- La2Pt2Cu (space group C2/m): r²SCAN mean Bader basin volume V<sub>Bader</sub> of La 21.9 Å3, mean Bader basin volume V<sub>Bader</sub> of Pt 27.8 Å3, mean Bader basin volume V<sub>Bader</sub> of Cu 16.5 Å3
- tetragonal CoNiRhPt (space group I-4m2): r²SCAN mean Bader basin volume V<sub>Bader</sub> of Co 9.9 Å3, mean Bader basin volume V<sub>Bader</sub> of Ni 10.3 Å3, mean Bader basin volume V<sub>Bader</sub> of Rh 14.5 Å3, mean Bader basin volume V<sub>Bader</sub> of Pt 17.0 Å3
- Zr4In5Ga2 (space group P2/m): r²SCAN mean Bader basin volume V<sub>Bader</sub> of Zr 17.2 Å3, mean Bader basin volume V<sub>Bader</sub> of In 24.6 Å3, mean Bader basin volume V<sub>Bader</sub> of Ga 19.8 Å3
- tetragonal V<sub>2</sub>Co<sub>2</sub>Au (space group P4/mbm): r²SCAN mean Bader basin volume V<sub>Bader</sub> of V 9.7 Å3, mean Bader basin volume V<sub>Bader</sub> of Co 12.8 Å3, mean Bader basin volume V<sub>Bader</sub> of Au 18.8 Å3
- tetragonal CmSiO<sub>4</sub> (space group I4<sub>1</sub>/amd): r²SCAN average Bader volume of Cm 15.1 Å3, mean Bader basin volume V<sub>Bader</sub> of Si 2.8 Å3, mean Bader basin volume V<sub>Bader</sub> of O 14.7 Å3
- monoclinic Ca<sub>4</sub>RhIr (space group C2/c): r²SCAN mean Bader basin volume V<sub>Bader</sub> of Ca 16.8 Å3, mean Bader basin volume V<sub>Bader</sub> of Rh 37.6 Å3, mean Bader basin volume V<sub>Bader</sub> of Ir 51.4 Å3
- tetragonal Ca<sub>2</sub>Ni<sub>3</sub>PtAs<sub>4</sub> (space group P-4m2): r²SCAN mean Bader basin volume V<sub>Bader</sub> of Ca 13.0 Å3, mean Bader basin volume V<sub>Bader</sub> of Ni 13.7 Å3, mean Bader basin volume V<sub>Bader</sub> of Pt 21.7 Å3, mean Bader basin volume V<sub>Bader</sub> of As 19.8 Å3
- hexagonal ScMoC<sub>2</sub> (space group P6<sub>3</sub>/mmc): r²SCAN mean Bader basin volume V<sub>Bader</sub> of Sc 8.8 Å3, mean Bader basin volume V<sub>Bader</sub> of Mo 11.6 Å3, mean Bader basin volume V<sub>Bader</sub> of C 11.9 Å3
- Zr3VPt12 (space group P4/mmm): r²SCAN mean Bader basin volume V<sub>Bader</sub> of Zr 11.4 Å3, mean Bader basin volume V<sub>Bader</sub> of V 9.6 Å3, mean Bader basin volume V<sub>Bader</sub> of Pt 17.6 Å3
- monoclinic CuCo(SO<sub>4</sub>)<sub>2</sub> (space group P2<sub>1</sub>/c): r²SCAN+U mean Bader basin volume V<sub>Bader</sub> of Cu 10.1 Å3, mean Bader basin volume V<sub>Bader</sub> of Co 9.2 Å3, mean Bader basin volume V<sub>Bader</sub> of S 3.4 Å3, mean Bader basin volume V<sub>Bader</sub> of O 13.9 Å3
- zircon-type terbium(III) arsenate: r²SCAN mean Bader basin volume V<sub>Bader</sub> of Tb 13.2 Å3, mean Bader basin volume V<sub>Bader</sub> of As 7.6 Å3, mean Bader basin volume V<sub>Bader</sub> of O 14.6 Å3
- Ti2Cu2Ga3 (space group Cmcm): r²SCAN mean Bader basin volume V<sub>Bader</sub> of Ti 11.3 Å3, mean Bader basin volume V<sub>Bader</sub> of Cu 13.8 Å3, mean Bader basin volume V<sub>Bader</sub> of Ga 16.9 Å3
- hexagonal Ta<sub>5</sub>Ga<sub>3</sub>B (space group P6<sub>3</sub>/mcm): r²SCAN mean Bader basin volume V<sub>Bader</sub> of Ta 15.1 Å3, mean Bader basin volume V<sub>Bader</sub> of Ga 16.8 Å3, mean Bader basin volume V<sub>Bader</sub> of B 11.6 Å3
- rhombohedral Ac<sub>2</sub>Ni<sub>2</sub>Se (space group R-3m): r²SCAN+rVV10 mean Bader basin volume V<sub>Bader</sub> of Ac 26.2 Å3, mean Bader basin volume V<sub>Bader</sub> of Ni 19.4 Å3, mean Bader basin volume V<sub>Bader</sub> of Se 34.3 Å3
- rhombohedral Sr<sub>3</sub>YIr<sub>8</sub> (space group R3m): r²SCAN mean Bader basin volume V<sub>Bader</sub> of Sr 15.6 Å3, mean Bader basin volume V<sub>Bader</sub> of Y 14.3 Å3, mean Bader basin volume V<sub>Bader</sub> of Ir 20.4 Å3
- hexagonal HfTiSn (space group P-62m): r²SCAN mean Bader basin volume V<sub>Bader</sub> of Hf 18.3 Å3, mean Bader basin volume V<sub>Bader</sub> of Ti 13.4 Å3, mean Bader basin volume V<sub>Bader</sub> of Sn 29.5 Å3